{"compound": "the transition state of the gas-phase ligand exchange WOF4 + SiH2Cl2 → WH(O)F3 + SiHCl2F", "system": "singlet path", "method": "ωB97X-V", "d(Si–F) of the forming bond [angstrom]": 1.94, "Mayer bond order of the forming Si-F bond": 0.49}